First-principles data

Crystal	Space group	Method	Total (electronic + ionic) dielectric constant passed to AMSET	Effective POP energy [meV]
Al2TeSe2	I41md	phonons at Γ and the response to a field (r2SCAN+rVV10)	7.7	35
MgHg2CdS4	I-42m	phonons at Γ and the response to a field (r2SCAN+rVV10)	13.2	22
In2Cu2SiS6	Cc	phonons at Γ and the response to a field (r2SCAN)	12.0	22
Na2MgSiO4	Pc	phonons at Γ and the response to a field (r2SCAN)	5.3	63